Calculated properties

## BaSrZr<sub>2</sub>O<sub>6</sub> (space group I-42m)
HSE06@PBE results
calculated band gap: 5.44 eV